{"compound": "hydroxylated α-cristobalite SiO₂(101) (single silanols, 4.9 OH/nm²)", "system": "band of the bend of OH bonded to Hf and Si (one mode per cell) at the reacting site before the step O-HfI3* + H → O-HfI2* + HI (earlier: HfI4 binds at O-H and loses I as HI), 1.6 nm² cell", "method": "r²SCAN+rVV10", "remark": "such values missed their lab check in r2SCAN+rVV10", "band position (harmonic approximation) [cm-1]": 1153, "ν̃_harm with H replaced by ²H [cm-1]": 873}